DFT results

TiNbCSi (R3m), at 5 GPa / DFT-PBE / average volume per atom 13.3 Å3/atom